DFT-HSE06 gives the (11$\bar{2}$0) trigonal S1 Sb2 Y3 surface in P$\bar{3}$m1 (d$_{slab}$ = 12.5 Å) an electron work function of 3.50 eV.
DFT-r2SCAN gives the (010) monoclinic C2 Hf4 N3 Nb1 surface in Cm (d$_{slab}$ = 6.8 Å) an electron work function of 2.55 eV.
DFT-PBEsol gives the (10$\bar{1}$0) hexagonal lanthanum chromium aluminum germanide La$_3$CrAl$_3$Ge$_2$ surface in P$\bar{6}$2m (d$_{slab}$ = 18.6 Å) an electron work function of 2.81 eV.
DFT-r2SCAN gives the (11$\bar{2}$0) rhombohedral Co-Ag-Al compound Co$_2$AgAl$_4$ surface in R3m (d$_{slab}$ = 7.0 Å) (remark: doubtful) an electron work function of 4.24 eV.
DFT-PBEsol predicts that the (100) tetragonal scandium cobalt aluminum germanide Sc$_2$CoAl$_4$Ge$_2$ surface in I4/mmm (d$_{slab}$ = 4.0 Å) has an electron work function of 4.12 eV.
DFT-HSE06 predicts that the (010) orthorhombic Zr-Ir-Cu compound Zr$_6$IrCu$_5$ surface in Cmmm (d$_{slab}$ = 13.6 Å) has an electron work function of 3.69 eV.
HISS gives a slab cut parallel to the (010) plane of scandium tantalum niobium carbide Sc$_3$Ta$_2$NbC$_6$ (film thickness ca. 14 Å, Miller–Bravais indices {11-20} in the hexagonal parent, Y substitution at the outermost Sc positions) an electron work function of 3.40 eV.
DFT-r2SCAN gives the (10$\bar{1}$1) rhombohedral La-Y-Al compound LaY$_4$Al$_2$ surface in R$\bar{3}$m (d$_{slab}$ = 13.5 Å) an electron work function of 3.05 eV.